First-principles data

MgZn3S2Te2 [C2] by HSE06 => theoretical E_g 2.6 eV
Ba2Au3Ge [Pmm2] by PET-MAD-S 1.6 (machine-learned potential) => bulk modulus B 53 GPa
ZrPt3S8 [P-3m1] by LDA (remark: doubtful) => hole effective mass (harmonic mean over directions) 2.247 m₀
Sn2Zn2S2TeSe [Pm] by rVV10 => hole effective mass (harmonic mean over directions) 0.238 m₀
Cd3PbS4 [Pm-3m] by HSE06 => bulk modulus B 70 GPa
ordered Ca0.5Sr1.5Zn [P4mm], same cell size and shape as BaSr3Zn2 by HISS => theoretical E_g 0.0 eV
Cu3Al3Se4S2 [Cm] by SevenNet-0 (machine-learned potential) => average volume per atom 21 Å3/atom
SrScAlTeSe3 [Aem2] by r2SCAN (remark: doubtful) => CBM effective mass 0.87 m₀
Cs4Cu4Te3Se [Cm] by PBEsol => theoretical smallest valence-to-conduction band gap at the same k-point 1.429 eV
In2SeBr2Cl2 [Fmmm] by MACE-MPA-0 (machine-learned potential) => v_t (polycrystal) 1.273 km/s, elastic Debye temperature θ_D 130.7 K
CsTaF6 (cesium hexafluorotantalate) [Fm-3m] by PET-MAD-S 1.6 (machine-learned potential) => lowest q = 0 optical phonon frequency ν_opt (minus sign if imaginary) 37.72 1/cm
Pb3Hf2SnO9 [P3m1] by MACE-MPA-0 (machine-learned potential) (remark: without LO-TO splitting) => ω_max(Γ) 740 1/cm
ordered Hf0.75Ti0.25O2 [C2/m], (001) plane strained biaxially by -2.4%, remaining dimensions unchanged by PBEsol => lowest q = 0 optical phonon frequency ν_opt (minus sign if imaginary) 63.40 1/cm, average high-frequency dielectric constant 5.473, static refractive index n(0) averaged over directions 2.339
Ti2SSe2Te [P3m1] by r2SCAN+rVV10 => calculated density 5.042 g cm⁻³, average nearest-neighbor distance ⟨d_NN⟩ 2.540 angstrom, a 3.556 angstrom, lattice constant c 12.43 angstrom, mean Ti-site bond distance (CN = 6) 2.574 angstrom
SrIn2S4 (strontium indium sulfide) [I422] by RPA@r2SCAN => enthalpy of formation -1.3 eV atom⁻¹
InScGaY2N5 [Cm] by r2SCAN (remark: without LO-TO splitting) => ω_max(Γ) 630 1/cm
Cd2Mg2SeTe3 [R3m] by PBEsol => elastic Debye temperature θ_D 176.4 K
Al5Bi2AsSe3 [Pmm2] by HSE12s+SOC => hole effective mass (harmonic mean over directions) 0.205 m₀, energy relative to the composition-weighted average of Al5As3Se3 and Al5Bi3Se3 in their Pmm2 forms 17.68 meV atom⁻¹
PdInSn [P6_3mc] by r2SCAN+rVV10 => average volume per atom 22 Å3/atom
B1 gallium nitride, +2% [001] uniaxial strain, lateral dimensions fixed by BEEF-vdW => theoretical E_g 0.2 eV [lab value: unstrained GaN (wurtzite, P63mc): band gap = 3.4 eV (at Γ)]
LaNb2Ru3 [P4/mmm], +2.4% biaxial strain parallel to (100) by PBEsol => density of electronic states g(E) within roughly 0.2 eV on either side of the Fermi level 0.708 states/eV per atom, energy difference ΔE with respect to the unstrained lattice 20.86 meV atom⁻¹, mean in-plane stress σ_∥ (positive = tensile) 7.596 GPa
RbBrF2 [P6_3/mmc], +1% biaxial strain parallel to (0001) by HISS => theoretical E_g 5.6 eV
YSH [P-6m2] by PET-OMat-S (machine-learned potential) => enthalpy of formation -1.6 eV atom⁻¹
ScZr2Al [I-4m2] by PBEsol => resistivity ρ at 300 K 61 micro-ohm cm
Na2MoO2Se2 [C2/c] by HSE06 (remark: doubtful: it relaxed to a cell whose proportions differ from the given one's by over 8%) => theoretical E_g 2.4 eV
RbAgBr2 [P4/nmm] by DD-r2SCANH => theoretical smallest valence-to-conduction band gap at the same k-point 4.999 eV
Ga4P3As [P-43m] by r2SCAN => average volume per atom 21 Å3/atom
Gd3GaC [Pm-3m] by HSE06 => density of electronic states g(E) within roughly 0.4 eV on either side of the Fermi level 0.367 states/eV per atom, degree of spin polarisation around E_F -21.91 %, highest spin moment of any atom 7.022 Bohr magnetons
TaTiSi2 [Amm2], same cell size and shape as ZrTiSi2 by optB88-vdW => density of electronic states g(E) within roughly 0.2 eV on either side of the Fermi level 0.698 states/eV per atom, mean Fermi velocity ⟨v_F⟩ 3.568 10⁵ m/s
Mg4CdZnO6 [C2/m] by SevenNet-0+D3(BJ) (machine-learned potential) => lowest q = 0 optical phonon frequency ν_opt (minus sign if imaginary) 118.0 1/cm
TaMoN2 [P321] by PET-OMAD-S (machine-learned potential) => average volume per atom 11 Å3/atom
C2H3AgClN [P2_1/m] by r2SCAN+D3(BJ) => a 3.761 angstrom, lattice parameter b 6.225 angstrom, lattice constant c 9.082 angstrom, calculated density 2.899 g cm⁻³, average nearest-neighbor distance ⟨d_NN⟩ 1.387 angstrom, ∠(a, c) of the conventional cell 96.66 °